* Al₅HO₈ [P6₃mc]: DFT (r2SCAN) V_zz(H) 3.60 ×10²¹ V/m², hydrogen electric field gradient (EFG) asymmetry parameter 0.00, absolute value of the nuclear quadrupole coupling constant of hydrogen 0.249 MHz, highest-frequency H NQR line 0.187 MHz
* MoNbS₈Ta₂ [Pmm2]: r2SCAN+rVV10 V_zz(Nb) -7.57 ×10²¹ V/m², niobium electric field gradient (EFG) asymmetry parameter 0.14, absolute value of the nuclear quadrupole coupling constant of niobium 58.5 MHz, highest-frequency Nb NQR line 9.74 MHz, V_zz(Mo) -7.34 ×10²¹ V/m², molybdenum electric field gradient (EFG) asymmetry parameter 0.08
* TiMnRhAl [I-4m2]: DFT (r2SCAN) V_zz(Ti) -0.57 ×10²¹ V/m², titanium electric field gradient (EFG) asymmetry parameter 0.69, absolute value of the nuclear quadrupole coupling constant of titanium 3.38 MHz, highest-frequency Ti NQR line 0.688 MHz, V_zz(Mn) 0.29 ×10²¹ V/m², manganese electric field gradient (EFG) asymmetry parameter 0.00
* BaF₆Pb [R3̄]: DFT (r2SCAN) V_zz(F) 13.1 ×10²¹ V/m², fluorine electric field gradient (EFG) asymmetry parameter 0.25
* FrCeS2 [R-3m]: r2SCAN+rVV10 V_zz(Fr) -37.9 ×10²¹ V/m², francium electric field gradient (EFG) asymmetry parameter 0.00, V_zz(S) 0.27 ×10²¹ V/m², sulfur electric field gradient (EFG) asymmetry parameter 0.00, absolute value of the nuclear quadrupole coupling constant of sulfur 0.461 MHz, highest-frequency S NQR line 0.231 MHz
* PdSr₅ [Pmma]: DFT (r2SCAN) V_zz(Pd) 3.52 ×10²¹ V/m², palladium electric field gradient (EFG) asymmetry parameter 0.13, absolute value of the nuclear quadrupole coupling constant of palladium 56.2 MHz, highest-frequency Pd NQR line 16.8 MHz
* Ba2MgTe3O12 [R-3m]: DFT (r2SCAN) V_zz(Ba) 1.21 ×10²¹ V/m², barium electric field gradient (EFG) asymmetry parameter 0.00, absolute value of the nuclear quadrupole coupling constant of barium 6.89 MHz, highest-frequency Ba NQR line 3.45 MHz, V_zz(Mg) 0.55 ×10²¹ V/m², magnesium electric field gradient (EFG) asymmetry parameter 0.00
* B₄CrSc [Pbam]: DFT (r2SCAN) V_zz(Sc) -1.51 ×10²¹ V/m², scandium electric field gradient (EFG) asymmetry parameter 0.30, absolute value of the nuclear quadrupole coupling constant of scandium 8.05 MHz, highest-frequency Sc NQR line 1.71 MHz, V_zz(Cr) -1.80 ×10²¹ V/m², chromium electric field gradient (EFG) asymmetry parameter 0.66